With BEEF-vdW on rev-vdW-DF2 geometries, we obtain for an ordered monolayer of the carboxylic acid C7H6O2 (R-COOH → RCOO* + ½ H2, R = phenyl) on bare Ta(110) surface (surface density 5.21 molecules per nm², 2 in each cell) (remark: not checked against measurements; a carboxylate has bent over, and binds through its carbon too) a SAM formation energy per molecule vs the unfunctionalized surface and gas-phase precursor (negative if exothermic) of -2.34 eV.
Calculations on an ordered monolayer of the carboxylic acid C8H8O2 (R-COOH → RCOO* + H*, R = benzyl, H* on a surface anion) on uncoated rutile-phase TiO₂(110) (surface density 5.23 molecules per nm², 2 in each cell) with optB88-vdW on rev-vdW-DF2 geometries (remark: not checked against measurements; sensitive to the slab's thickness; not every molecule is bonded to the surface; protons moved, so the layer isn't quite the equation's product) yield a SAM formation energy per molecule vs the unfunctionalized surface and gas-phase precursor (negative if exothermic) of -1.82 eV.